{"compound": "alpha-quartz SiO2", "space_group": "P3221", "system": "aluminum at the silicon position adjacent to arsenic at the silicon position, charge +1, spin 1/2, about C1 symmetry, nucleus: O with 1 Si at 1.68 Å and 1 Al at 1.81 Å, with the most spin", "method": "HSE06", "remark": "HSE06, which gave the structure, may spread the hole too far", "¹⁷O HFC principal value A_ii (lowest in magnitude) [MHz]": 64.5, "¹⁷O HFC principal value A_ii (second largest in magnitude) [MHz]": 65.0, "¹⁷O A-tensor eigenvalue of largest magnitude [MHz]": -258, "core-polarisation term of the isotropic ¹⁷O HFCC [MHz]": 90.0}
{"compound": "m-HfO2", "system": "fluorine at the oxygen position adjacent to fluorine at the oxygen position, charge -1, spin 1/2, on the O site with 3 Hf at a mean 2.08 Å and the O site with 3 Hf at a mean 2.08 Å, about C1 symmetry, nucleus: O with 4 Hf at 2.13 to 2.19 Å, 2.18 Å from the atom with the most spin", "method": "HSE06", "¹⁷O HFC principal value A_ii (lowest in magnitude) [MHz]": 0.32, "¹⁷O HFC principal value A_ii (second largest in magnitude) [MHz]": -0.35, "¹⁷O A-tensor eigenvalue of largest magnitude [MHz]": -18.3, "core-polarisation term of the isotropic ¹⁷O HFCC [MHz]": 3.73}